First-principles data

Task: estimate the WC result for ZrTiGeSi3 (space group C2).
Answer: average DOS within approximately ±0.2 eV of the Fermi level 0.362 states/eV per atom